First-principles data

Ta(NMe2)5 adsorbed on bare TiN(111), ending in Ti, associative (non-dissociative) adsorption at 0.68 nm⁻²
functional: rev-vdW-DF2
remark: at best metastable, as a reacted form is lower in r2SCAN+rVV10
closest bonding distance of adsorbate H to surface Ti: 2.13 Å